Simulation summary

compound	system	theory	remark	areal density of Hf(film)–O(electrode) contacts [per nm²]	shortest Hf(film)–O(electrode) distance [Å]	average Hf(film)–O(electrode) bond length [Å]	areal density of Zr(film)–Ir(electrode) contacts [per nm²]	shortest Zr(film)–Ir(electrode) distance [Å]	average Zr(film)–Ir(electrode) bond length [Å]
IrO2/o-Hf0.5Zr0.5O2/IrO2 stack in short circuit ((001)-oriented Pca2_1 film, O-terminated (100) electrodes)	8 cation planes thick, ordered alloy, rutile IrO2 strained to fit the film, abrupt single-domain model, polarization counted from cubic fluorite, with 1 O removed for each outermost cation at its top interface, polarized toward the top interface, at the interface that the polarization points away from	r2SCAN+rVV10	not checked against measurements; some inner layers became tetragonal or distorted; an electrode reconstructed; the film reconstructed here	6.3	2.13	2.36	7.6	2.88	3.37